Q: What does rev-vdW-DF2 with spin-orbit coupling give for parallel bilayer GaS with AbbA BccB stacking (stacking sequence read from the bottom up, capital letters denote anions) (remark: not checked against measurements)?
A: The average electrostatic potential at the top-layer atoms relative to the bottom-layer atoms is -16.5 mV.

Q: What does HSE06 on r²SCAN+rVV10 geometries give for an antiparallel bilayer of ZrSe2 in AbC AcB stacking (under a vertical pressure of 4 GPa, sites lettered from the bottom, anions in capitals) (remark: not checked against measurements)?
A: The average electrostatic potential at the top-layer atoms relative to the bottom-layer atoms is 54.4 mV.

Task: estimate the HSE06 on r²SCAN+rVV10 geometries result for an antiparallel bilayer of SnS2 in AbC AcB stacking (sites lettered from the bottom, anions in capitals) (remark: not checked against measurements).
Answer: average electrostatic potential at the top-layer atoms relative to the bottom-layer atoms 5.0 mV

Q: What does HSE06 on r²SCAN+rVV10 geometries give for an antiparallel bilayer of HfSe2 in AbC AcB stacking (at -4% biaxial strain, sites lettered from the bottom, anions in capitals) (remark: not checked against measurements)?
A: The average electrostatic potential at the top-layer atoms relative to the bottom-layer atoms is 63.0 mV.

Task: estimate the HSE06 on r²SCAN+rVV10 geometries result for parallel bilayer InSe with AbbA BccB stacking (P_⊥ = 1 GPa, sites bottom → top, anions uppercase) (remark: not checked against measurements).
Answer: average electrostatic potential at the top-layer atoms relative to the bottom-layer atoms -1.4 mV

Q: What does HSE06 on r²SCAN+rVV10 geometries give for parallel bilayer GaSe with AbbA BccB stacking (stacking sequence read from the bottom up, capital letters denote anions) (remark: not checked against measurements)?
A: The average electrostatic potential at the top-layer atoms relative to the bottom-layer atoms is -15.9 mV.